Simulation summary

Formula, Symmetry, System, Method, Result, experiment
pyrochlore Bi2Ir2O7, -, (100) slab, r2SCAN meta-GGA, work function 4.7 eV, -
Nb2O3I4, C2/c, -, r²SCAN+D4, formation energy -1.6 eV/atom, -
A-site-ordered perovskite NdCu3Fe4O12, -, -, r²SCAN+U, formation energy -1.6 eV/atom, -
TaIrSi, Pnma, -, r²SCAN+rVV10, bulk modulus 284 GPa, -
Ti3SiC2, P63/mmc, (10-10) slab, r2SCAN meta-GGA, work function 4.0 eV, Ti3SiC2 (P63/mmc): work function 5.07 eV
Cu2CSe3, P-1, -, r²SCAN+rVV10, density 5.44 g/cm³; energy above competing phases 275 meV/atom; cohesive energy 3.88 eV/atom; states at Fermi level 0.40 per eV per atom, -
Nb6Ga4H, Pm, -, r2SCAN meta-GGA, volume 15 Å³/atom, -
BeSnAsP, Cc, -, HSE06 hybrid DFT, calculated least direct gap 1.55 eV, -